Calculated properties

MS1 gives rhombohedral ScSnO2 (R-3m) (remark: doubtful: it includes the strain energy of another functional's geometry) a formation enthalpy of -2.57 eV per atom. DFT (r2SCAN) gives a sheet of TiSnPt2Se8 (Cm) (1 layer) (remark: doubtful: it includes the strain energy of another functional's geometry) a formation enthalpy of -0.63 eV per atom. DFT (LDA) predicts that monoclinic YScTa2Ir4Sb2P2 (Pm) (remark: doubtful: it includes the strain energy of another functional's geometry) has a formation enthalpy of -0.68 eV per atom. MACE-MPA-0+D3(BJ) (machine-learned potential) predicts that hexagonal In4PN3 (P6_3mc) has a formation enthalpy of -0.03 eV per atom.